crystal & symmetry & case & functional & remark & result \\
\hline
low-density amorphous structure of InGaZnO4 at 4.75 grams per cubic centimetre & - & O atom (neighbours Ga at 1.80 Å (which has 4 O), Zn at 1.95 Å (4 O), In at 2.13 Å (5 O)), melt-quench model no. 7, without defects, 1 eV smearing, energy calibration from the experimental ZnO peak position & r2SCAN with half a core hole & not checked against measurements; a learned potential made the glass & O K-edge absorption intensity at the top of peak 1 of 2 (as a cross section) 1.22 Mb; O K-edge XAS intensity at the top of peak 2 of 2 (as a cross section) 0.66 Mb \\
amorphous indium gallium zinc oxide with an atomic ratio of In:Ga:Zn = 1:1:4 & - & In atom (bonded to 5 O at 2.04 to 2.30 Å), non-defective cell, melt-quench realization 5 & LAK on r2SCAN geometries & such values missed their lab check, which had only other elements; a learned potential made the glass & nuclear quadrupole interaction constant C_Q(¹¹⁵In) -79 MHz \\
Ti & No. 194 & Sn_Ti at the unstable stacking fault along the 1/3[-12-10] slip path on (10-10) & r²SCAN & not checked against measurements; this method probably overstates the magnetism & segregation energy at the site closest to the fault plane (negative = bound) -0.086 eV; segregation energy at the lowest-energy site near the fault (negative = bound) -0.296 eV \\
α-quartz SiO2 & - & pair made of a Sn atom occupying a Si lattice site and an Al atom occupying a Si lattice site (Sn_{Si}–Al_{Si}), charge +1, spin 1, about C1 symmetry, nucleus: O with 1 Si at 1.60 Å and 1 Al at 1.67 Å, 2.74 Å from the atom with the most spin & HSE & HSE06, which gave the structure, may spread the hole too far & isotropic ¹⁷O HFCC -2.81 MHz; uniaxial hyperfine constant b of the oxygen-17 nucleus (A∥ = a + 2b) -5.58 MHz; ¹⁷O quadrupole coupling constant -3.17 MHz; asymmetry parameter η 0.61; net spin within the atom's Voronoi cell 0.094 electrons; s-orbital spin population in the atom's PAW sphere 0.002 electrons \\
GaN & P63mc & Ga vacancy at the perfect basal screw dislocation, Burgers vector 1/3⟨11-20⟩, line along ⟨11-20⟩, core structure: shuffle set, in the middle of a six-membered ring, one defect per 12.7 Å of line & HSE06 on r2SCAN geometries & not checked against measurements & lowest-formation-energy charge state in the dislocation core, EF at midgap 0.00 e; thermodynamically stable defect charge state in bulk, midgap Fermi level -1 e; core-site defect level (+3/+2) above bulk Ev 1.04 eV; core-site defect level (+2/0) above bulk Ev 1.20 eV; core-site defect level (0/-1) above bulk Ev 1.98 eV; core-site defect level (-1/-3) above bulk Ev 2.58 eV \\
a free-standing (111) film of 6 cation layers cut from polar orthorhombic (Pca21) HfO2 & - & polar axis c, with 1 × (OH⁻ added on the positive face and H⁺ added on the negative face), doped with 2 Gd for Hf and 1 O vacancy per 45 Å² cell, dopants in the middle layers & PBEsol on r2SCAN+rVV10 geometries & not checked against measurements; the doped film is only metastable; sensitive to the arrangement of H; its sign can depend on which middle layer the dopants took & vacuum-level step change ΔΔE_vac (doped minus undoped, positive minus negative side of the polarisation) 0.05 eV \\
SiC & No. 216 & S substituting for C at the C core of a 90° Shockley partial, Burgers vector 1/6⟨112⟩, line along ⟨110⟩, glide plane (111), core structure: glide set, with the double-period reconstruction, one defect per 12.3 Å of line & r²SCAN & not checked against measurements & core-site defect level (+2/+1) above bulk Ev 0.73 eV; core-site defect level (+1/0) above bulk Ev 1.52 eV \\
Gd-doped antipolar orthorhombic Pbca HfO2 with 12.5% Gd on the cation sites and 3.12% charge-compensating O vacancies on the O sites & - & in-plane cell vectors of the polar phase's (001) plane scaled by +2% biaxial strain, own orientation of lowest energy, one special quasi-random Hf28Gd4O62 cell & GGA-PBEsol & not checked against measurements; 4f levels left out & computed energy band gap (counting any defect levels) 3.89 eV \\